| crystal | space group | system | theory | remark | result |
|---|---|---|---|---|---|
| gaseous Ti(SH)2 | - | name: bis(sulfanyl)titanium | ωB97M-V//ωB97X-D3(BJ) | a ground state's spin is unsure | proportion of Ti 3d character in the extra electron's orbital in the optimised anion structure 48 %; proportion of Ti 4s character in the extra electron's orbital in the optimised anion structure 42 %; rms radius of the added electron's orbital at the anion equilibrium geometry 2.0 Å |
| CH2C(CH2)N adsorbed on δ-Ni2Si(100) (b < a < c setting) with Ni termination | - | - | r2SCAN+rVV10//rev-vdW-DF2 | the same calculation in rev-vdW-DF2 missed its lab check | formation energy E_f with respect to gaseous CH4, NH3 and H2 3.41 eV |
| reaction Rh(cod)(Cp)* → Rh(cyclo[CH2CH2CHCHCH2CHCHCH])(Cp)* + H* on Rh(111) precovered with 3.8 NH per nm² | - | 1.57 nm² cell, cod: 1,5-cyclooctadiene | optB88-vdW//rev-vdW-DF2 | the same calculation in rev-vdW-DF2 missed its lab check on clean surfaces' barriers; it binds differently on the clean surface | transition-state destabilisation relative to the clean surface, both energies referenced to the gas (positive = less stable) 0.31 eV |
| reaction of the SiGe model cluster Si(GeH3)(OH)2-GeH3 with OH⁻ and N(CH3)4⁺ in water that breaks the Si–Ge bond | - | extra explicit H2O: 3, etchant: 1 mol/L, preassociated, mechanism: associative | PBE0-D3(BJ)/SMD//B3LYP-D4 | this method missed its lab check; ωB97M-V's barriers for Ge and SiGe are far above those from measured etch rates | effective activation Gibbs energy at 25 °C (maximum rise above the lowest preceding minimum, reactants included) 57.3 kJ/mol; log₁₀(k_TST/s⁻¹) per bond (25 °C, [preassociated etchant] = 1 M) 2.8 |
| diamond cubic Si | - | substitutional Ta (TaSi), charge -1, spin 1, about Td symmetry, nucleus: Si with 4 Si at 2.36 Å, 8.05 Å from the atom with the most spin, mean of 24 alike | DD-PBE0 on HSE06 geometries | - | Voronoi spin population of the atom 0.002 electrons |
| β-Si3N4 | - | P-H pair (P_Si–H_i), charge +1, spin 1/2, about C1 symmetry, nucleus: P with 4 N at 1.65 to 1.66 Å, part of the defect, 3.11 Å from the atom with the most spin | PBEsol on HSE06 geometries | this charge is never the stable one; the isotropic part lacks core polarization; in a test radical the isotropic part was over 25% off the all-electron value | isotropic ³¹P hyperfine coupling constant 3.00 MHz; ³¹P anisotropic hyperfine coupling constant b (A∥ = a + 2b) 1.72 MHz |
| polar orthorhombic (Pca21) Hf0.5Zr0.5O2 with Gd on 6.25% of the cation sites and compensating vacancies on 1.56% of the O sites | - | (001)-oriented film at -2% biaxial strain, single Hf15Zr15Gd2O63 special quasirandom structure, lowest unconstrained polarization-switching path found for 32 formula units | r2SCAN | not checked against measurements; the path passes a structure below both polar states | ferroelectric switching barrier 28.3 meV per formula unit |
| fcc Cu bicrystal with an asymmetric 52.2° Σ75 boundary (3 -4 0)∥(2 -11 10) and interstitial S at the boundary | - | stability rank 1 (of 62 sites, from the most stable down) by ML interatomic potential, 1.04 solute atoms per nm² of area | r2SCAN + Landauer transport | this method missed its lab check on pure metals' clean boundaries; the solute changed the boundary's structure | Δγ_GB (specific resistance change from the clean GB) 0.111 fΩ m²; area-normalized resistance 0.307 fΩ m²; ⟨R⟩, average electron reflection probability 26.4 %; Landauer conductance per unit area 0.8600 ×10¹⁵ S/m² |
| clean amorphous InGaZnO4 surface | - | etch step *ZnCl + HCl(g) → *ZnCl-Cl + H (on 1 O) (HCl splitting its H-Cl bond; once the site has reacted with 1 HCl), at a site with one Zn that starts bonded to O at 1.96, O at 1.97, O at 2.05 and Cl at 2.30 Å, 1.16 nm² cell | HSE06-D3(BJ)//r2SCAN+rVV10 | one patch of a glass that a learned potential made; the reference surface relaxed to a lower form | calculated E_gap (thin slab, incl. surface states, before reaction) 2.86 eV; slab valence band maximum (VBM) including surface states, relative to vacuum, before reaction -7.83 eV; energy of the lowest unoccupied state of the initial slab, referenced to vacuum -4.96 eV; calculated gap between the highest occupied and lowest unoccupied levels of the thin slab at the TS, including surface states 2.85 eV; calculated electronic gap of the thin slab model with surface-bound products, counting surface states 2.74 eV |
| hydrogen ion (H⁺, N–H bonded) at a wurtzite AlN 180° DW (wall plane (10-10)) | - | inversion boundary IDB* with zigzag structure, defect with q = +1, periodic wall area 93 Å² per defect | r2SCAN on r2SCAN+rVV10 geometries | not checked against measurements; the defect partly reverses its neighbours; uncorrected for its images' field, which can attract the wall | binding energy of the defect to the domain wall, positive for attraction 0.525 eV; defect energy offset between the two domains, magnitude 0.000 eV |
| non-crystalline In–Ga–Zn oxide with [In]:[Ga]:[Zn] = 2:1:3 | - | Ga atom (bonded to 5 O; to 4 O without the defect; 3.25 Å from the defect) at interstitial H (charge +1; as a hydroxyl; nearest metals Zn at 2.5 Å, Zn at 2.5 Å, In at 2.7 Å, Zn at 2.7 Å and In at 3.0 Å) | r2SCAN | not checked against measurements; a learned potential made the glass; without the cell's charged background, about 0.2 eV higher per unit of positive charge; with the core hole its sign may differ | ΔE_B(Ga 1s, initial state) with respect to the pristine-film Ga average 0.04 eV; initial-state Ga 1s core-level binding energy shift relative to the same atom in the defect-free structure -0.09 eV |
| clean W(110) | - | F atom (bonded to 2 W of the surface) of the adsorbed product of the step MoF6 → MoF5* + F*, adsorption density 0.88 nm⁻² | RPBE ΔSCF on r2SCAN+rVV10 geometries | its lab check passed, but had no case like this; the product may have lower forms | BE(F 1s) relative to the Fermi edge with single-line experimental calibration 684.28 eV |
| wurtzite Al0.75Sc0.25N doped with 8.33% Y on the cation sites | - | -2% biaxially strained (0001) film, disorder represented by a single Al32Sc12Y4N48 SQS, concerted polarization flip through the flat-layered hexagonal structure | HSE06 on r2SCAN+rVV10 geometries | not checked against measurements | ferroelectric switching barrier 412.7 meV per formula unit |
| gaseous CoCl(OH)⁻ | - | triplet, anion of: chloro(hydroxo)cobalt | ωB97X-D3(BJ) | - | ZPVE 0.349 eV |
| TiPdGe | Pnma | structure optimized with r2SCAN, axes chosen so that c > a > b | LAK | its Fermi surface is small, so slight doping could change this greatly | ρ₀λ product along a (constant mean free path approximation) 201 ×10⁻¹⁶ Ω m²; b-axis ρ₀λ figure of merit in the constant-mean-free-path approximation 129 ×10⁻¹⁶ Ω m²; ρλ along the c axis at constant λ 177 ×10⁻¹⁶ Ω m²; resistivity-mean free path product ρλ in the constant-λ approximation (from the orientationally averaged conductivity) 163 ×10⁻¹⁶ Ω m² |
| one Co atom on free-standing graphene with a single C vacancy under 4% biaxial tensile strain | - | at its adsorption site | r2SCAN+rVV10 | - | net atomic charge of Co from Bader analysis 0.69 e; Hirshfeld spin moment of Co 0.36 μB; M_tot 1 μB; d_min(Co–C) 1.78 Å |